Calculated properties

MACE-MPA-0 (machine-learned potential) gives AgCu2PS4 [I-42m, tetragonal] a bulk modulus of 60 GPa.

GGA-PBEsol predicts that Hf4AuGeC2 [P-6m2, hexagonal] has a bulk modulus of 170 GPa.

GGA-PBEsol gives hexagonal Cr2N a bulk modulus of 316 GPa. Measurements on it find a bulk modulus of 275 GPa.

rev-vdW-DF2 predicts that 1T-VSeS [P3m1, trigonal] has a bulk modulus of 47 GPa.

SevenNet-l3i5 (machine-learned potential) predicts that GeCO4 [I-4, tetragonal] has a bulk modulus of 55 GPa.

PET-OMat-S+D3(BJ) (machine-learned potential) gives Cs4Ca4AsPSb2 [Aem2] a bulk modulus of 19 GPa.

GGA-PBEsol predicts that Cr2Cu5Ni [I4/mmm, tetragonal] has a bulk modulus of 159 GPa.

GGA-PBEsol predicts that Cu7Sb [Fm-3m, cubic] has a bulk modulus of 142 GPa.

PET-MAD-S 1.6+D3(BJ) (machine-learned potential) predicts that SnZnTe2 [P3m1, trigonal] has a bulk modulus of 25 GPa.

GGA-PBEsol gives Ti2Co3Si [P63/mmc] a bulk modulus of 222 GPa.

PET-OMat-S (machine-learned potential) gives Hf2MnIr2NiAl2 [P-4m2, tetragonal] (using the Ti2MnIr2NiAl2 cell parameters) a bulk modulus of 286 GPa.

r²SCAN predicts that CuCd2ScTe4 [I-42m] has a bulk modulus of 44 GPa.

GGA-PBEsol predicts that BaFeTeO6 [P312, trigonal] has a bulk modulus of 102 GPa.

HSE predicts that TiWCo5Pt [Pmm2, orthorhombic] has a bulk modulus of 278 GPa.

SG4 gives CsY2TlS4 [P-6m2, hexagonal] a bulk modulus of 47 GPa.

SevenNet-0 (machine-learned potential) gives PdCo2Pt5Ni2 [P2/m, monoclinic] a bulk modulus of 214 GPa.

PET-OMat-S (machine-learned potential) gives Zr3WSe6 [R-3, rhombohedral] a bulk modulus of 74 GPa.

GGA-PBEsol gives Ni5RuAl6 [Cmmm, orthorhombic] a bulk modulus of 180 GPa.

DFT-LDA gives Ca2SF2 [P-3m1, trigonal] a bulk modulus of 82 GPa.

MACE-MPA-0 (machine-learned potential) gives Y3BiO6 [R-3, rhombohedral] a bulk modulus of 124 GPa.

rigid-ion Morse (force field) gives LiMgFeO3 [Imm2, orthorhombic] a bulk modulus of 183 GPa.

DFT-LDA gives CH4N2Se [P4/nmm, tetragonal] (remark: doubtful: it relaxed to a cell whose proportions differ from the given one's by over 8%) a bulk modulus of 29 GPa.

MACE-MPA-0 (machine-learned potential) predicts that HfZr7C4N [R3m] has a bulk modulus of 157 GPa.

EAM (force field) gives W2NiAl3 [R-3m, rhombohedral] (remark: doubtful: it relaxed to a cell whose proportions differ from the given one's by over 8%) a bulk modulus of 176 GPa.